First-principles data

r²SCAN+rVV10 gives C12H12N2O8S in P-1 an effective mass of electrons of 5.50 m₀.